Calculated properties

According to DFT-PBEsol, Sc4Au3In in R-3m (under 3 GPa pressure) (remark: without LO-TO splitting) has a highest phonon wavenumber at q = 0 (without LO–TO splitting) of 232 cm⁻¹.
According to EAM (force field), CoNi2 in I4/mmm has a polycrystalline shear modulus in the Voigt-Reuss-Hill approximation of 57.62 GPa, a modulus of elasticity (Hill average) of 151.8 GPa, a second-order elastic constant C11 of 257.9 GPa, a second-order elastic constant C12 of 74.64 GPa, a second-order elastic constant C13 of 103.8 GPa and a second-order elastic constant C33 of 176.5 GPa.